Calculated properties

crystal  system  functional  remark  adsorption energy for molecular (undissociated) adsorption, negative if favorable [eV]
methylated amorphous SiO2 (a model of SiOCH), with 2.8 Si-CH3 and 1.4 OH per nm²  H2O adsorbed on a full inhibitor layer of bis(dimethylamino)dimethylsilane (bound by SiMe2(NMe2)2 + H* → SiC4H12N* + C2H7N; 0.7 per nm²), 1.45 nm² cell  r²SCAN+rVV10  this method missed its lab check on layers' densities and losses; one patch of a glass that a learned potential made; the slab may have a lower form  -0.34